Calculated properties

compound & method & remark & Em of the substitutional Au–Cu vacancy pair [eV] \\
\hline
Au migration in bulk Cu & r²SCAN & this method missed its lab check & 0.81 \\